DFT results

Ga₃InN₄ (Cm); r2SCAN; elastic constant (C11) 315 GPa; elastic constant (C12) 100 GPa; elastic constant (C13) 123 GPa; elastic constant (C22) 310 GPa; elastic constant (C23) 116 GPa; elastic constant (C33) 295 GPa
orthorhombic CsH₃Mg; HSE06; calculated least direct gap 4.02 eV; calculated band gap with spin-orbit coupling 3.94 eV